Calculated properties

With PBEsol + SOC + Landauer transport, we obtain for P at the Σ5 (001) twist grain boundary in fcc Ir (substituting for Ir, 2.71 solute atoms per nm²) (remark: the same calculation in r2SCAN missed its lab check on pure metals' clean boundaries; the solute changed the boundary's structure; may not be converged) an increase in resistance-area product over the clean boundary of 0.179 fΩ m², a Sharvin-corrected specific resistance of 0.791 fΩ m², a ⟨R⟩, average electron reflection probability of 60.3 % and a Landauer–Büttiker conductance per unit area of 0.7630 ×10¹⁵ S/m². Calculations on Si at the Σ3 (111)[1-10] symmetric tilt grain boundary in bcc Mo (substituting for Mo, 1.45 solute atoms per nm²) with r2SCAN + Landauer transport (remark: this method missed its lab check on pure metals' clean boundaries) yield an increase in resistance-area product over the clean boundary of 0.111 fΩ m², a Sharvin-corrected specific resistance of 0.896 fΩ m², a ⟨R⟩, average electron reflection probability of 52.1 % and a Landauer–Büttiker conductance per unit area of 0.5810 ×10¹⁵ S/m². Calculations on Mo at the Σ3 (111)[1-10] symmetric tilt grain boundary (coherent twin) in fcc Cu (substituting for Cu, 6.02 solute atoms per nm²) with r2SCAN + Landauer transport (remark: this method missed its lab check on pure metals' clean boundaries; the solute hardly binds there; the solute's site lies off the boundary plane; may not be converged) yield an increase in resistance-area product over the clean boundary of 1.32 fΩ m², a Sharvin-corrected specific resistance of 1.34 fΩ m², a ⟨R⟩, average electron reflection probability of 60.0 % and a Landauer–Büttiker conductance per unit area of 0.4470 ×10¹⁵ S/m². Calculations on substitutional Ta (on Si) at the (011) twin interface in Strukturbericht C54 TiSi<sub>2</sub> (coverage of 3.53 solute atoms per nm², with c the longest axis and a the shortest) with r2SCAN + Landauer transport (remark: this method missed its lab check on pure metals' clean boundaries; may not be converged) yield an increase in resistance-area product over the clean boundary of 0.892 fΩ m², a Sharvin-corrected specific resistance of 1.72 fΩ m², a ⟨R⟩, average electron reflection probability of 51.2 % and a Landauer–Büttiker conductance per unit area of 0.2980 ×10¹⁵ S/m². Calculations on phosphorus at the Σ3 (111) coherent twin boundary with a [1-10] tilt axis in fcc rhodium (substituted for Rh, areal solute concentration 3.2 atoms/nm²) with LAK + Landauer transport (remark: the same calculation in r2SCAN missed its lab check on pure metals' clean boundaries; may not be converged) yield an increase in resistance-area product over the clean boundary of 0.222 fΩ m², a Sharvin-corrected specific resistance of 0.290 fΩ m², a ⟨R⟩, average electron reflection probability of 39.3 % and a Landauer–Büttiker conductance per unit area of 1.357 ×10¹⁵ S/m². Calculations on Si at the symmetric (11-24)[1-100] tilt GB in Ru (hcp) (interstitial solute, 1.55×10¹⁴ atoms/cm²) with PBEsol + Landauer transport (remark: the same calculation in r2SCAN missed its lab check on pure metals' clean boundaries; may not be converged) yield an increase in resistance-area product over the clean boundary of -0.060 fΩ m², a Sharvin-corrected specific resistance of 0.681 fΩ m², a ⟨R⟩, average electron reflection probability of 54.4 % and a Landauer–Büttiker conductance per unit area of 0.7987 ×10¹⁵ S/m². With r2SCAN + Landauer transport, we obtain for Ni occupying Mo sites at a symmetric tilt boundary in C11b MoSi<sub>2</sub> (boundary plane (112), tilt axis [1-10]) (with 2.44 solute atoms per square nanometre) (remark: this method missed its lab check on pure metals' clean boundaries; may not be converged; sensitive to the cell, as the crystal has few channels) an increase in resistance-area product over the clean boundary of 18.4 fΩ m², a Sharvin-corrected specific resistance of 33.2 fΩ m², a ⟨R⟩, average electron reflection probability of 81.2 % and a Landauer–Büttiker conductance per unit area of 0.02445 ×10¹⁵ S/m². With r2SCAN + Landauer transport, we obtain for interstitial B at the Σ11 (113)[1-10] symmetric tilt grain boundary in L12 Al3Sc (0.9 solute atoms per nm²) (remark: this method missed its lab check on pure metals' clean boundaries; may not be converged) an increase in resistance-area product over the clean boundary of -0.22 fΩ m², a Sharvin-corrected specific resistance of 1.52 fΩ m², a ⟨R⟩, average electron reflection probability of 46.5 % and a Landauer–Büttiker conductance per unit area of 0.3064 ×10¹⁵ S/m². With PBEsol + Landauer transport, we obtain for S substituting for Ru at the Σ5 (210)[001] symmetric tilt grain boundary in CsCl-type RuAl (2.51 solute atoms per nm²) (remark: the same calculation in r2SCAN missed its lab check on pure metals' clean boundaries; may not be converged) an increase in resistance-area product over the clean boundary of 0.14 fΩ m², a Sharvin-corrected specific resistance of 1.84 fΩ m², a ⟨R⟩, average electron reflection probability of 71.1 % and a Landauer–Büttiker conductance per unit area of 0.3870 ×10¹⁵ S/m². Calculations on interstitial B at the Σ9 (221)[1-10] symmetric tilt grain boundary in fluorite CoSi2 (with 2.36 solute atoms per square nanometre) with r2SCAN + Landauer transport (remark: this method missed its lab check on pure metals' clean boundaries; the solute changed the boundary's structure; may not be converged) yield an increase in resistance-area product over the clean boundary of 0.030 fΩ m², a Sharvin-corrected specific resistance of 2.01 fΩ m², a ⟨R⟩, average electron reflection probability of 62.0 % and a Landauer–Büttiker conductance per unit area of 0.3087 ×10¹⁵ S/m². Calculations on the asymmetric 104° (2 -3 5)/(-1 0 -1) GB in MnP-type NiSi with interstitial C (stability rank 47 (of 147 sites, from the most stable down) by ML interatomic potential, 0.79 solute atoms per nm² of area) with PBEsol + Landauer transport (remark: the same calculation in r2SCAN missed its lab check on pure metals' clean boundaries; the solute changed the boundary's structure; may depend on the cell's size; may not be converged) yield an increase in resistance-area product over the clean boundary of 0.060 fΩ m², a Sharvin-corrected specific resistance of 1.91 fΩ m², an average electron reflection coefficient, incident from the (2 -3 5) grain of 51.9 %, an average electron reflection coefficient, incident from the (-1 0 -1) grain of 55.5 % and a Landauer–Büttiker conductance per unit area of 0.2810 ×10¹⁵ S/m². Calculations on C solutes at the symmetric Σ3 (111)[1-10] tilt boundary in bcc W (interstitial solute, 2.87×10¹⁴ atoms/cm²) with r2SCAN + Landauer transport (remark: this method missed its lab check on pure metals' clean boundaries; the functionals differ widely on the added resistance; may not be converged) yield an increase in resistance-area product over the clean boundary of -0.11 fΩ m², a Sharvin-corrected specific resistance of 1.36 fΩ m², a ⟨R⟩, average electron reflection probability of 53.5 % and a Landauer–Büttiker conductance per unit area of 0.3928 ×10¹⁵ S/m². Calculations on Al substituting for Cu at the (211) twin boundary in θ-CuAl2 (with 1.36 solute atoms per square nanometre) with PBEsol + Landauer transport (remark: the same calculation in r2SCAN missed its lab check on pure metals' clean boundaries; may include another fault beside the boundary; may not be converged) yield an increase in resistance-area product over the clean boundary of 0.027 fΩ m², a Sharvin-corrected specific resistance of 0.893 fΩ m², a ⟨R⟩, average electron reflection probability of 46.8 % and a Landauer–Büttiker conductance per unit area of 0.5244 ×10¹⁵ S/m².